When SrLa2S2F4 (I4/mmm) is calculated with r2SCAN, the formation energy is -3.73 eV per atom. When tetragonal CaMgGe$_{2}$Al (#119) is calculated with HSE06 (remark: doubtful: it includes the strain energy of another functional's geometry), the formation energy is -0.36 eV per atom. When orthorhombic AgNa$_{2}$I$_{3}$ (#71) is calculated with r2SCAN, the formation energy is -1.18 eV per atom. When monoclinic Co$_{4}$Ca$_{4}$BCSi$_{2}$ (#12) is calculated with PET-OMat-S (machine-learned potential), the formation energy is -0.30 eV per atom.